{"formula": "KNiAsO4·H2O", "sg": "Pmn21", "xc": "r2SCAN+U", "electron density of states mass [m_e]": 0.47, "effective density of conduction states at 300 K [per cm³]": 8.1e+18, "distance to the next conduction band of its spin [eV]": 0.42, "hole mass [m_e]": 7.3, "hole density of states mass [m_e]": 9.5, "effective density of valence states at 300 K [per cm³]": 7.3e+20}
{"formula": "Rb3Mg2CdF9", "sg": "P-3m1", "xc": "r2SCAN meta-GGA", "electron density of states mass [m_e]": 0.62, "effective density of conduction states at 300 K [per cm³]": 1.2e+19, "distance to the next conduction band [eV]": 3.17, "hole mass [m_e]": 7.3, "hole density of states mass [m_e]": 15, "effective density of valence states at 300 K [per cm³]": 1.5e+21}
{"formula": "Rb4NpPu3O8", "sg": "R-3m", "xc": "r2SCAN meta-GGA", "electron density of states mass [m_e]": 19, "effective density of conduction states at 300 K [per cm³]": 2e+21, "distance to the next conduction band of its spin [eV]": 0.00, "hole mass [m_e]": 17, "hole density of states mass [m_e]": 20, "effective density of valence states at 300 K [per cm³]": 2.2e+21}
{"formula": "Mn5Sb(PO4)6", "sg": "P1", "xc": "r2SCAN+U", "electron density of states mass [m_e]": 4.1, "effective density of conduction states at 300 K [per cm³]": 2.1e+20, "distance to the next conduction band of its spin [eV]": 0.47, "distance to the conduction bottom of the other spin [eV]": 0.03, "hole mass [m_e]": 3.0, "hole density of states mass [m_e]": 2.0}